Computed values

* CuGaO2 (Pna21), neutral O vacancy (site 1 of 2), 32-atom cell, from the pure elements: r²SCAN (remark: doubtful: it includes the strain energy of another functional's geometry) E_f 2.91 eV